Calculated properties

Calculations on the gas-phase reaction Mo(NEtMe)4 → MoH(NEtMe)3 + MeN=CHMe with r2SCAN-D4//PBE0-D3(BJ) (remark: not checked against measurements; the saddle lies below the separated products; the products need a change of spin) yield a one-step activation enthalpy at 298 K of 79.2 kJ/mol.
With r2SCAN + T-matrix and Boltzmann transport, we obtain for C on N's site in β-Si3N4 (space group P63/m) (2c (on the threefold axis) N site, charge -1, no free-carrier scattering, 1e20 defects/cm³, averaged over directions) (remark: this method missed its lab check on dopants that give free carriers; the defect's scattering is probably a little low; the change in the bonds probably reaches beyond the atoms calculated; this method makes the pure crystal's conductivity far too high) an additional thermal resistivity at room temperature of 0.66 m K/kW.
With r2SCAN ΔSCF on r2SCAN+rVV10 geometries, we obtain for a Si atom (bonded to 2 N and 2 C) of intact adsorbed SiMe2(NMe2)2 on bare Mo(110) (coverage 0.89 per nm²) (remark: its lab check passed, but had no case like this; at best metastable, as a reacted form is lower; the hole is probably overscreened in this small cell) a Si 2p3/2 core-level binding energy (CLBE, Fermi-level reference, aligned to one measured peak) of 102.15 eV.
With ωB97M-V//ωB97X-D3(BJ), we obtain for the gas-phase dissociative electron attachment e⁻ + GeCl2(NCMe) → GeCl(NCMe) + Cl⁻ (NCMe: acetonitrile) (remark: not checked against measurements) a thermochemical reaction threshold ΔE(0 K) of 0.48 eV.